With PBEsol ΔSCF on HSE06 geometries, we obtain for an O atom (bonded to 1 H at 0.97 Å, 1 Ga at 1.89 Å and 1 In at 2.22 Å; bonded to the added H; 6.3 Å into the amorphous InGaZnO4 from the interface) at C on O's site with added H (charge +7; 4.5 Å into the amorphous InGaZnO4 from the interface) in a stack of non-crystalline SiO2 layer over a non-crystalline InGaZnO4 underlayer (remark: atoms' shifts narrowly missed their lab check; one small model of the interface; includes a wider rearrangement of the stack; an unsure alignment; atoms move off their sites) an O 1s chemical shift from the average binding energy in the bulk-like region of the amorphous InGaZnO4 in the absence of the defect of 1.73 eV, an initial-state part of ΔEB(O 1s) w.r.t. the mean EB of interior sites in amorphous InGaZnO4 with the defect absent of 0.97 eV and an O 1s final-state shift, referenced to the mean peak position in the interior of the pristine amorphous InGaZnO4 of 0.76 eV.